DFT results

Crystal & Symmetry & System & Method & E_surf [J m⁻²] \\
\hline
Sc4SiB4S & P-6m2 & (10-14) surface & r2SCAN & 1.56 \\